DFT results

formula, system, method, remark, thermodynamically stable charge state with EF at the 4H-SiC valence band maximum [e], thermodynamically stable charge state with the Fermi level at the 4H-SiC CBM [e]
C vacancy with 4 N in place of 4 Si beside it near the interface of SiO2 on the polar faces of 4H-SiC, "d = 3.8 Å into 4H-SiC, interface 1: SiO2/Si-face 4H-SiC(0001)", HISS, one site in one model; shallow levels aren't counted; includes a wider rearrangement of the stack, 4, -1